DFT results

We ran HSE06 on the (100) surface of PuOBr (P4/nmm) (10.1 Å film) (remark: doubtful) and found that its calculated band gap is 2.43 eV.
When ZrTi4Co (P4/mmm) is calculated with r2SCAN, the density of states within about 0.2 eV of the Fermi level is 0.946 states/eV per atom, the spin polarisation near the Fermi level is -3.29 % and the largest spin moment on one atom is 1.192 μB.
When a V_{W}⁰ center (site 1 of 3) in S₉SeTa₂W₃ (No. 160) (45-atom cell, from the pure elements) is calculated with r2SCAN+rVV10, the formation energy is 5.42 eV.
When Cl₂CsTl (No. 160) is calculated with r2SCAN, the shear modulus (Hill average) is 6.05 GPa, the Young's modulus (Hill average) is 16.31 GPa, the elastic constant C11 is 22.08 GPa and the elastic constant C12 is 14.35 GPa.